Simulation summary

compound, case, functional, remark, nearest-neighbour distance from the molecule's C to surface H [Å], Q_Bader(adsorbate) [e]
amorphous Si3N4 with 4.3 NH2 and 4.3 NH per nm², "bis(ethylbenzene)molybdenum adsorbed, 1.16 nm² cell", r²SCAN+rVV10, crowded by its periodic images; one patch of a glass that a learned potential made; the slab has a lower form, 2.42, -0.01
methylated a-SiO2 (SiOCH model) with 2.8 Si-CH3 and 1.4 OH per nm², "1,3-dimethylimidazol-2-ylidene adsorbed, in-plane cell area 1.45 nm²", r²SCAN+rVV10, one patch of a glass that a learned potential made; the slab may have a lower form, 1.59, 0.16